Computed values

| Formula | Symmetry | System | Method | Remark | Result |
|---|---|---|---|---|---|
| GaAl7N8 | Cm, monoclinic | O atom occupying a N lattice site (O_N), ordered alloy, Wyckoff position 4b coordinated by 3 Al and 1 Ga atoms at 1.90 Å on average | r2SCAN | this charge state isn't settled | distance from the O atom to its nearest neighbour, Al (charge 0) 1.82 Å; displacement of the O atom from the lattice site (charge 0) 0.47 Å; distance from the O atom to its nearest neighbour, Al (charge -1) 1.76 Å; displacement of the O atom from the lattice site (charge -1) 0.82 Å |
| In3AlAs4 | P-43m, cubic | O at an interstitial site (O_i), ordered alloy | HSE06 | - | distance from the O atom to its nearest neighbour, Al (charge 0) 1.70 Å |